Calculated properties

1. GeZrO4 (Cmmm, No. 65), +2% strain along the [010] axis, no transverse cell relaxation: PBEsol mean distance to the nearest neighbour 1.949 Å, shortest distance from Ge to its first shell of neighbours 1.896 Å, longest distance from Ge to its first shell of neighbours 1.975 Å
2. AlGa2N2As (P3m1, No. 156), lattice fixed to that of Ga2AlN2P: PBEsol mean distance to the nearest neighbour 1.995 Å, mean distance from the As site to its 4 nearest neighbours 2.317 Å
3. Mo3Se5S, ultrathin sheet, biaxial in-plane strain ε = +1.5%: PBE mean distance to the nearest neighbour 2.494 Å, height between the outermost atoms 3.358 Å, shortest distance from Mo to its first shell of neighbours 2.421 Å, longest distance from Mo to its first shell of neighbours 2.557 Å
4. Sn2Cd2Se3Te (Pmmm), +2.25% biaxial strain in the (001) plane, other dimensions held: PBE mean distance to the nearest neighbour 2.989 Å, shortest distance from Sn to its first shell of neighbours 2.959 Å, longest distance from Sn to its first shell of neighbours 3.139 Å
5. ordered GaTe0.5Se0.5 (Fmmm, No. 69), +1% equibiaxial strain in (001), other strain components zero: PBE mean distance to the nearest neighbour 2.736 Å, shortest distance from Ga to its first shell of neighbours 2.477 Å, longest distance from Ga to its first shell of neighbours 3.438 Å
6. InScYN3 (Imm2, No. 44), -2.4% equibiaxial strain in (001), other strain components zero: PBEsol mean distance to the nearest neighbour 2.249 Å, shortest distance from Y to its first shell of neighbours 2.291 Å, longest distance from Y to its first shell of neighbours 2.344 Å
7. Si3CGe2 (P3m1, No. 156), +3% equibiaxial strain in (0001), other strain components zero: PBEsol mean distance to the nearest neighbour 2.185 Å, shortest distance from C to its first shell of neighbours 1.910 Å, longest distance from C to its first shell of neighbours 1.910 Å
8. Zr5HfN6 (C2/m, No. 12), +1.5% strain along the [001] axis, no transverse cell relaxation: PBE mean distance to the nearest neighbour 2.283 Å, shortest distance from N to its first shell of neighbours 2.268 Å, longest distance from N to its first shell of neighbours 2.339 Å
9. Sb2GaP2As (P3m1, No. 156), lattice fixed to that of In2GaP2As: PBEsol mean distance to the nearest neighbour 2.634 Å, mean distance from the Sb site to its 4 nearest neighbours 2.752 Å
10. ordered Na0.5Li0.5Sn2O3 (P-3m1, No. 164), lattice fixed to that of NaLiTi4O6: PBE mean distance to the nearest neighbour 2.051 Å, mean distance from the Sn site to its 6 nearest neighbours 2.248 Å
11. CuNdLaO4 (I4mm, No. 107), -2.4% strain along the [110] axis, no transverse cell relaxation: PBE mean distance to the nearest neighbour 2.173 Å, shortest distance from Cu to its first shell of neighbours 1.969 Å, longest distance from Cu to its first shell of neighbours 1.969 Å
12. ordered Mg0.5Cd0.5Te (Pmn21, No. 31), lattice fixed to that of MgZnTe2: PBE mean distance to the nearest neighbour 2.732 Å, mean distance from the Cd site to its 4 nearest neighbours 2.777 Å
13. BiSbSeTe2 (Cm, No. 8), +3% equibiaxial strain in (001), other strain components zero: PBE+D3(BJ) mean distance to the nearest neighbour 2.995 Å, shortest distance from Se to its first shell of neighbours 2.870 Å, longest distance from Se to its first shell of neighbours 3.139 Å
14. ordered PtS1.25Se0.75 (Cm, No. 8), lattice fixed to that of Sn4S5Se3: PBEsol mean distance to the nearest neighbour 2.440 Å, mean distance from the Pt site to its 6 nearest neighbours 2.462 Å
15. Sb2OTe2, ultrathin sheet, biaxial in-plane strain ε = +1.5%: PBE mean distance to the nearest neighbour 2.498 Å, height between the outermost atoms 4.022 Å, shortest distance from Te to its first shell of neighbours 2.786 Å, longest distance from Te to its first shell of neighbours 3.091 Å
16. Os2RbS6 (Fd-3m, No. 227), lattice fixed to that of CsOs2S6: PBE mean distance to the nearest neighbour 2.490 Å, mean distance from the Rb site to its 6 nearest neighbours 3.616 Å
17. ordered LuIn0.5Ga0.5O3 (P-3m1, No. 164), lattice fixed to that of Sc2InGaO6: PBE mean distance to the nearest neighbour 2.086 Å, mean distance from the Lu site to its 5 nearest neighbours 2.049 Å
18. Pt2ZrSe6 (P-3m1, No. 164), +2.4% equibiaxial strain in (0001), other strain components zero: rev-vdW-DF2 mean distance to the nearest neighbour 2.610 Å, shortest distance from Pt to its first shell of neighbours 2.552 Å, longest distance from Pt to its first shell of neighbours 2.559 Å
19. VTiHfN3 (I4mm, No. 107), +2.4% equibiaxial strain in (001), other strain components zero: r²SCAN mean distance to the nearest neighbour 2.077 Å, shortest distance from V to its first shell of neighbours 2.050 Å, longest distance from V to its first shell of neighbours 2.301 Å
20. Ti3TaNb2C6 (P2/m), +1.5% shear strain between [100] and [001]: r²SCAN mean distance to the nearest neighbour 2.183 Å, shortest distance from Ti to its first shell of neighbours 2.177 Å, longest distance from Ti to its first shell of neighbours 2.236 Å
21. Tl2CO3 (C2/m), +4.5% biaxial strain in the (010) plane, other dimensions held: r²SCAN mean distance to the nearest neighbour 1.789 Å, shortest distance from C to its first shell of neighbours 1.297 Å, longest distance from C to its first shell of neighbours 1.306 Å
22. Ta2TiVC4 (Pmmm), +1.6% biaxial strain in the (010) plane, other dimensions held: PBEsol mean distance to the nearest neighbour 2.172 Å, shortest distance from C to its first shell of neighbours 2.172 Å, longest distance from C to its first shell of neighbours 2.227 Å
23. 4H-BaRuO3 (P63/mmc), +3% biaxial strain in the (0001) plane, other dimensions held: PBEsol mean distance to the nearest neighbour 2.188 Å, shortest distance from O to its first shell of neighbours 1.999 Å, longest distance from O to its first shell of neighbours 2.015 Å
24. Ni2AgCu3 (Pm), +2.4% biaxial strain in the (001) plane, other dimensions held: PBEsol mean distance to the nearest neighbour 2.518 Å, shortest distance from Cu to its first shell of neighbours 2.483 Å, longest distance from Cu to its first shell of neighbours 2.715 Å
25. Cs2AgLaCl6 (Fm-3m), on the lattice of Cs2AgAuCl6: PBEsol mean distance to the nearest neighbour 2.707 Å, mean distance from the La site to its 6 nearest neighbours 2.610 Å
26. Mo2W2Ta (Fmm2, No. 42), [001], [100] shear strain component = +1.5%: PBE mean distance to the nearest neighbour 2.725 Å, shortest distance from W to its first shell of neighbours 2.723 Å, longest distance from W to its first shell of neighbours 3.248 Å
27. ordered Hf0.5Zr0.25Ti0.25O2 (C222, No. 21), +3.6% equibiaxial strain in (001), other strain components zero: PBEsol mean distance to the nearest neighbour 2.050 Å, shortest distance from Zr to its first shell of neighbours 2.131 Å, longest distance from Zr to its first shell of neighbours 2.132 Å
28. ordered Sn0.5Si1.5GeC (Pm, No. 6), [001], [010] shear strain component = +3%: PBE mean distance to the nearest neighbour 2.088 Å, shortest distance from Sn to its first shell of neighbours 2.321 Å, longest distance from Sn to its first shell of neighbours 2.321 Å
29. VSSe, ultrathin sheet, lattice fixed to that of MoSSe: r²SCAN mean distance to the nearest neighbour 2.399 Å, height between the outermost atoms 3.193 Å, mean distance from the V site to its 6 nearest neighbours 2.425 Å
30. Mg3Hg3S5Se (P3m1), on the lattice of Mg3Pb3S5Se: PBEsol mean distance to the nearest neighbour 2.744 Å, mean distance from the Hg site to its 6 nearest neighbours 2.850 Å
31. NiVSi (F-43m, No. 216), [001], [110] shear strain component = +2.25%: PBEsol mean distance to the nearest neighbour 2.332 Å, shortest distance from Si to its first shell of neighbours 2.332 Å, longest distance from Si to its first shell of neighbours 2.363 Å
32. chromium(III) telluride (R-3, No. 148), +3.6% strain along the [0001] axis, no transverse cell relaxation: LDA mean distance to the nearest neighbour 2.665 Å, shortest distance from Te to its first shell of neighbours 2.662 Å, longest distance from Te to its first shell of neighbours 2.688 Å